Formula  Symmetry  Theory  Remark  Squared Drude plasma frequency (ħω_p)² along a [eV²]  (ħω_p,b)² [eV²]  cc component of the squared intraband plasma frequency, (ħω_p,cc)² [eV²]
orthorhombic WPt2  Immm  DFT-r2SCAN  not checked against measurements  68.8  26.7  15.6